DFT results

Ba2TiO4 in P21/c by r2SCAN → ω_LO,max 822 cm⁻¹